DFT results

AlB2N2P [#119] / r²SCAN / lattice parameter a: 2.980 angstrom / cell parameter along the c axis: 12.63 angstrom / mass per unit volume: 3.184 g cm⁻³ / ⟨dNN⟩: 1.774 angstrom
InGaS2Se [Cm] / HSE / lattice parameter a: 13.18 angstrom / b: 3.833 angstrom / cell parameter along the c axis: 5.600 angstrom / mass per unit volume: 4.250 g cm⁻³ / ⟨dNN⟩: 2.366 angstrom / lattice angle β of the conventional cell: 115.2 degrees
ZrHf4S9Te [#156] / r²SCAN+D3(BJ) / lattice parameter a: 3.665 angstrom / cell parameter along the c axis: 29.90 angstrom / mass per unit volume: 5.829 g cm⁻³ / ⟨dNN⟩: 2.567 angstrom / shortest Te–X distance (X in the first shell): 2.865 angstrom / longest Te–neighbour distance in the first coordination sphere: 2.865 angstrom
NiCu2 intermetallic [#164] / r²SCAN / lattice parameter a: 2.494 angstrom / cell parameter along the c axis: 6.140 angstrom / mass per unit volume: 9.330 g cm⁻³ / ⟨dNN⟩: 2.489 angstrom